orthorhombic Pd₂W (space group #71), ε_biax = +3% in the (001) plane
functional: AM05
density of states within about 0.2 eV of the Fermi level: 0.588 states/eV per atom
mean Fermi velocity: 5.045 10⁵ m/s
energy relative to the unstrained cell: 40.40 meV/atom
mean in-plane stress, positive in tension: 14.27 GPa